Computed values

1. antiperovskite Co₃AlC: SevenNet-0 (machine-learned potential) formation energy -0.27 eV per atom
2. Ge1 Pb2 Si5 (No. 8): DFT-r2SCAN formation energy 0.28 eV per atom
3. PtCuAl2 (P-3m1): AM05 formation energy -0.41 eV per atom
4. Al4 As1 Sb3 (No. 38): DFT-PBEsol formation energy -0.18 eV per atom
5. Al1 B1 N2 (No. 187): DFT-PBE formation energy -0.43 eV per atom
6. Hf1 N1 W1 (No. 8): PET-MAD-S 1.6 (machine-learned potential) formation energy -0.86 eV per atom
7. Co2 O1 Te1 (No. 11): DFT-PBE formation energy -0.02 eV per atom
8. O6 Pb2 Sn1 Ti1 (No. 225): DFT-r2SCAN (remark: doubtful: it includes the strain energy of another functional's geometry) formation energy -2.08 eV per atom
9. C2 Si1 Ti1 (No. 160): DFT-PBEsol formation energy -0.09 eV per atom
10. AuCrTe2 (P-3m1): DFT (LDA) (remark: doubtful: it includes the strain energy of another functional's geometry) formation energy 0.13 eV per atom
11. CoAgCu4 (Pm): DFT-PBE formation energy 0.18 eV per atom
12. C3 Ge3 Pb4 Sn2 (No. 156): rev-vdW-DF2 formation energy 0.81 eV per atom
13. Ge9 Si3 Sn4 (No. 156): DFT-PBEsol formation energy 0.08 eV per atom
14. KSrI3 (P4/mbm): PET-OMAD-S (machine-learned potential) formation energy -1.71 eV per atom
15. Al1 Ga2 O6 Sc1 (No. 146): MACE-MPA-0 (machine-learned potential) formation energy -2.67 eV per atom
16. Co2 Ru1 Si8 Ti1 (No. 47): DFT-PBEsol formation energy -0.46 eV per atom
17. Ge1 S1 (No. 216): optB88-vdW formation energy -0.14 eV per atom [experimental value: Ge1 S1 (Pnma): formation enthalpy -69 kJ/mol, or -0.358 eV/atom (298 K)]
18. Au1 Hg1 Sn8 (No. 21): DFT (LDA) (remark: doubtful: it includes the strain energy of another functional's geometry) formation energy -0.01 eV per atom
19. N3 Ta1 Ti1 W1 (No. 6): DFT-PBEsol formation energy -1.27 eV per atom
20. Cd2 Cu1 Ga1 S4 (No. 8): MACE-MPA-0 (machine-learned potential) formation energy -0.56 eV per atom
21. Cl1 H2 Li2 P1 (No. 6): PET-OMat-S (machine-learned potential) formation energy -0.69 eV per atom
22. Ge1 Pd3 Si2 Ti3 (No. 189): DFT-PBE formation energy -0.76 eV per atom
23. Hf1 O6 Pb2 Ti1 (No. 123), P4/mmm before relaxation: DFT-PBEsol formation energy -2.52 eV per atom
24. Sc1 Zn2 (No. 139): revTPSS (remark: doubtful: it includes the strain energy of another functional's geometry) formation energy -0.26 eV per atom